DFT results

* free pair of neutral rhenium and osmium atoms, lowest electronic state found, interaction energy divided by the bare nuclear Coulomb repulsion: scalar-relativistic r²SCAN (remark: not checked against measurements; lacks spin-orbit coupling, which matters here) screening function χ at an internuclear separation of 1.1 Å 0.00228, screening function χ at an internuclear separation of 1.2 Å 0.00148, screening function χ at an internuclear separation of 1.3 Å 0.000932, screening function χ at an internuclear separation of 1.4 Å 0.000558, screening function χ at an internuclear separation of 1.5 Å 0.000307, screening function χ at an internuclear separation of 1.6 Å 0.000141